crystal  system  theory  shortest adsorbate–surface O–Zr distance (O of the adsorbate, Zr of the surface) [Å]  shortest adsorbate–surface Cl–Zr distance (Cl of the adsorbate, Zr of the surface) [Å]  shortest adsorbate–surface Mo–O distance (Mo of the adsorbate, O of the surface) [Å]  elevation of the precursor's Mo above the highest non-hydrogen atom of the undisturbed layer [Å]  net molecular charge in the adsorbed state (Bader partitioning) [e]
hydroxylated m-ZrO2(-111) surface (4.5 bridging OH/nm²)  MoO2Cl2 adsorbed on a full inhibitor layer of acetic acid (bound by AcOH + OH* → C2H3O2* + H2O; 4.5 per nm²), less one molecule per cell,, surface cell area 1.33 nm²  r2SCAN+rVV10  2.52  2.67  1.96  -1.4  -0.29